Simulation summary

H_i in a-InGaZnO4 (quench rate 3 K/ps) (charge 0, with H bonded to Zn at 1.70 Å, Zn at 1.83 Å, and 2.48 Å from the nearest O) was studied in r2SCAN (remark: a learned potential made the glass), where its net atomic charge of H from Bader analysis equals -0.21 e. one H atom captured in an O vacancy in a-InGaZnO_x (In:Ga:Zn = 1:1:2) (charge 0, with H bonded to Zn at 1.63 Å, Ga at 1.77 Å, and 2.38 Å from the nearest O) was studied in r2SCAN (remark: a learned potential made the glass), where its net atomic charge of H from Bader analysis equals -0.42 e. Within r2SCAN, an O vacancy holding one H in amorphous In-Ga-Sn oxide (In:Ga:Sn = 4:1:1) (charge 0, with H bonded to Ga at 1.64 Å, In at 1.90 Å, and 2.70 Å from the nearest O) (remark: a learned potential made the glass) is found to have a net atomic charge of H from Bader analysis of -0.46 e. one H atom captured in an O vacancy in a-InGaZnO_x (In:Ga:Zn = 2:1:1) (charge 0, with H bonded to Ga at 1.63 Å, Zn at 1.91 Å, and 2.35 Å from the nearest O) was studied in r2SCAN (remark: a learned potential made the glass), where its net atomic charge of H from Bader analysis equals -0.47 e.